Simulation summary

* Mg2PbCl6 (space group P-31m), +1.5% isotropic strain within the (0001) plane: HSE calculated smallest valence-to-conduction band gap at the same k-point 5.255 eV, strain energy 2.066 meV per atom, direction-averaged in-plane stress σip (positive for tension) 0.909 GPa
* Mg2GaSbN4 (space group Pmc2_1): BEEF-vdW calculated energy band gap 0.80 eV
* Ti2WB2 (space group P4/mbm): PET-MAD-S 1.6 (machine-learned potential) V/N 11.5 Å^3/atom
* Cu4In3Bi (space group Cm): HSE12 (remark: doubtful: it includes the strain energy of another functional's geometry) energy relative to the Pmm2 ordering -9.624 meV per atom
* Ga2Al2As3Sb (space group R3m): B3LYP calculated smallest valence-to-conduction band gap at the same k-point 1.032 eV
* SrAu2GeO4 (space group I222), uniaxial strain ε = -1% along [010]: HSE longest Au bond length in the first coordination shell 2.056 Å, mean transverse strain ε_trans 0.294 %
* ScAl2Ga2N5 (space group I-4m2), +1% isotropic strain within the (001) plane: GGA-PBEsol calculated smallest valence-to-conduction band gap at the same k-point 2.495 eV
* TaAg2 (space group P6_422): r²SCAN ρ_calc 12.59 g/cm³, ⟨dNN⟩ 2.800 Å, unit cell dimension a 4.934 Å, lattice parameter c 7.444 Å, Ag-site bond length averaged over the 10 nearest neighbours 2.852 Å
* NiTa2Se6 (space group C2/m): rVV10 V/N 22.6 Å^3/atom
* C4H12F4O2Se2Sn2 (space group P-1), uniaxial strain ε = -1.2% along [100]: r2SCAN+D3(BJ) V/N 11.7 Å^3/atom
* Cd2Al2SiGeO8F2 (space group C2), -1.6% uniaxial strain along [010]: WC calculated smallest valence-to-conduction band gap at the same k-point 2.610 eV
* Sr3MgFe2O9 (space group P-3m1), -1.5% isotropic strain within the (0001) plane: GGA-PBEsol (remark: doubtful) effective mass of electrons 2.28 m_0